We ran AM05 on BiNa2SbO6 [R3, no. 146] (remark: doubtful: it includes the strain energy of another functional's geometry) and found that its NaSbO3–NaBiO3 mixing energy (R-3 endmembers as reference) is 1.637 meV atom⁻¹.